{"formula": "dhcp Al", "sg": "P63/mmc", "case": "+3% biaxial strain in the (0001) plane, other dimensions held", "xc": "DFT (PBE)", "minimum optical phonon frequency ω_min at the Γ point (imaginary modes negative) [cm^-1]": 73.90}
{"formula": "Hg₄SSe₃", "sg": "P3m1", "case": "constrained to the Cd₄SSe₃ lattice", "xc": "PET-OMat-S (machine-learned potential)", "minimum optical phonon frequency ω_min at the Γ point (imaginary modes negative) [cm^-1]": 19.60}
{"formula": "Hf2NbC2N", "sg": "P3m1", "xc": "PET-MAD-S 1.6 (machine-learned potential)", "minimum optical phonon frequency ω_min at the Γ point (imaginary modes negative) [cm^-1]": 101.5}
{"formula": "SnWTe₄", "sg": "P2/m", "xc": "rev-vdW-DF2", "minimum optical phonon frequency ω_min at the Γ point (imaginary modes negative) [cm^-1]": 36.23}
{"formula": "MgCdHgSe3", "sg": "P3m1", "xc": "DFT-LDA", "minimum optical phonon frequency ω_min at the Γ point (imaginary modes negative) [cm^-1]": 23.36}
{"formula": "Li₂SbNbO₆", "sg": "R-3", "case": "+1.5% [0001] uniaxial strain, lateral dimensions fixed", "xc": "DFT (PBE)", "minimum optical phonon frequency ω_min at the Γ point (imaginary modes negative) [cm^-1]": 152.7}
{"formula": "Ge₃Sn", "sg": "P-3m1", "case": "under biaxial strain of +1.6% in the (0001) plane, other dimensions fixed", "xc": "DFT (PBE)", "minimum optical phonon frequency ω_min at the Γ point (imaginary modes negative) [cm^-1]": 37.79}
{"formula": "WMoSe2Te2", "sg": "P-6m2", "xc": "DFT-LDA", "minimum optical phonon frequency ω_min at the Γ point (imaginary modes negative) [cm^-1]": 30.26}
{"formula": "MgLi2", "sg": "Fd-3m", "xc": "vdW-DF", "minimum optical phonon frequency ω_min at the Γ point (imaginary modes negative) [cm^-1]": 126.7}
{"formula": "WMoGe₂Si₂", "sg": "Cm", "xc": "PET-OMAD-S (machine-learned potential)", "minimum optical phonon frequency ω_min at the Γ point (imaginary modes negative) [cm^-1]": 142.4}
{"formula": "CaAl2ZrO6", "sg": "R32", "xc": "rigid-ion Morse (force field)", "minimum optical phonon frequency ω_min at the Γ point (imaginary modes negative) [cm^-1]": -218.1}
{"formula": "LaAlTa₂O₈", "sg": "P2", "xc": "MACE-MPA-0 (machine-learned potential)", "minimum optical phonon frequency ω_min at the Γ point (imaginary modes negative) [cm^-1]": 32.52}
{"formula": "Sr₂ZrRuO₆", "sg": "C2/m", "xc": "MACE-MPA-0 (machine-learned potential)", "minimum optical phonon frequency ω_min at the Γ point (imaginary modes negative) [cm^-1]": 60.42}
{"formula": "Cs₃Rb₅O₄", "sg": "R3m", "xc": "SevenNet-0 (machine-learned potential)", "remark": "doubtful: it relaxed to a cell whose proportions differ from the given one's by over 8%", "minimum optical phonon frequency ω_min at the Γ point (imaginary modes negative) [cm^-1]": 48.08}
{"formula": "SiSn", "sg": "P63mc", "case": "+2% uniaxial strain along [1-100]", "xc": "PET-MAD-S 1.6 (machine-learned potential)", "minimum optical phonon frequency ω_min at the Γ point (imaginary modes negative) [cm^-1]": 52.80}
{"formula": "NaLiZrMoO6", "sg": "R3", "case": "on the lattice of NaLiTiMoO6", "xc": "DFT (PBEsol)", "minimum optical phonon frequency ω_min at the Γ point (imaginary modes negative) [cm^-1]": 135.6, "orientationally averaged electronic relative permittivity εr,∞": 5.883}
{"formula": "ThMn2Si2", "sg": "I4/mmm", "xc": "DFT (PBEsol)", "remark": "not the ground state", "minimum optical phonon frequency ω_min at the Γ point (imaginary modes negative) [cm^-1]": 141.3}
{"formula": "perovskite LuCrO₃", "case": "at 6 GPa", "xc": "DFT (PBEsol)", "remark": "not the ground state", "minimum optical phonon frequency ω_min at the Γ point (imaginary modes negative) [cm^-1]": 77.72}
{"formula": "Y₂Re₄GaGeC₂", "sg": "Amm2", "xc": "PET-OMat-S (machine-learned potential)", "minimum optical phonon frequency ω_min at the Γ point (imaginary modes negative) [cm^-1]": 82.17}
{"formula": "Al3P2As", "sg": "Imm2", "xc": "DFT-LDA", "minimum optical phonon frequency ω_min at the Γ point (imaginary modes negative) [cm^-1]": 107.0, "orientationally averaged electronic relative permittivity εr,∞": 8.712}
{"formula": "Ag₂Se", "sg": "Fm-3m", "case": "(001) in-plane biaxial strain of -2.4%", "xc": "PET-OMAD-S (machine-learned potential)", "minimum optical phonon frequency ω_min at the Γ point (imaginary modes negative) [cm^-1]": 69.12}
{"formula": "GeSi₃", "sg": "P-4m2", "case": "(100) in-plane biaxial strain of +1%", "xc": "Tersoff (force field)", "minimum optical phonon frequency ω_min at the Γ point (imaginary modes negative) [cm^-1]": 208.9}
{"formula": "SnGe₂SiO₈", "sg": "Imm2", "xc": "MACE-MPA-0 (machine-learned potential)", "minimum optical phonon frequency ω_min at the Γ point (imaginary modes negative) [cm^-1]": 130.4}
{"formula": "TiCo", "sg": "Pm-3m", "case": "under biaxial strain of +1.5% in the (001) plane, other dimensions fixed", "xc": "DFT (r2SCAN)", "minimum optical phonon frequency ω_min at the Γ point (imaginary modes negative) [cm^-1]": 231.8}
{"formula": "LiGa₃", "sg": "Pm-3m", "xc": "DFT (PBEsol)", "minimum optical phonon frequency ω_min at the Γ point (imaginary modes negative) [cm^-1]": 95.16}
{"formula": "PbZnSeTe", "sg": "Pmm2", "case": "on the lattice of CdZnSeTe", "xc": "PBE+D3(BJ)", "minimum optical phonon frequency ω_min at the Γ point (imaginary modes negative) [cm^-1]": -52.98}
{"formula": "Ca₂ZnP₂", "sg": "I4/mmm", "xc": "PET-OMAD-S (machine-learned potential)", "minimum optical phonon frequency ω_min at the Γ point (imaginary modes negative) [cm^-1]": 69.88}
{"formula": "D022 NbAl₃", "sg": "I4/mmm", "case": "(001) in-plane biaxial strain of +1.5%", "xc": "MACE-MPA-0 (machine-learned potential)", "minimum optical phonon frequency ω_min at the Γ point (imaginary modes negative) [cm^-1]": 180.0}
{"formula": "Co₄GeSi₃", "sg": "R3", "case": "under uniaxial strain of +0.5% in the [0001] direction", "xc": "DFT (PBEsol)", "minimum optical phonon frequency ω_min at the Γ point (imaginary modes negative) [cm^-1]": 182.5}
{"formula": "Zr3GeO8", "sg": "Pmmm", "xc": "SevenNet-0 (machine-learned potential)", "minimum optical phonon frequency ω_min at the Γ point (imaginary modes negative) [cm^-1]": 57.74}
{"formula": "Sn₄C₉Si₃", "sg": "P3m1", "xc": "MACE-MPA-0 (machine-learned potential)", "minimum optical phonon frequency ω_min at the Γ point (imaginary modes negative) [cm^-1]": -78.93}
{"formula": "MgZn₃S₄", "sg": "P3m1", "xc": "DFT (PBEsol)", "minimum optical phonon frequency ω_min at the Γ point (imaginary modes negative) [cm^-1]": 50.63}